Computed values

[HSE06+D3] BiSbSe2Te (P21/m), sheet, 1 layer: electron affinity = 4.60 eV
[LDA] lead(IV) sulfide (PbS₂), slab cut parallel to the (010) plane, thickness ≈ 10 Å, Sn substituted for the outermost Pb: electron affinity = 4.25 eV